* Ag_6/InP(110) (clean surface), lowest-energy structure found, unreacted with the surface: HSE06+D3(BJ)//r2SCAN+rVV10 (remark: the same calculation in r2SCAN+rVV10 missed its lab check; includes a change of depth between the clusters; a larger cell may hold a lower, longer shape) energy to split into adsorbed clusters of 4 and 2 atoms -0.33 eV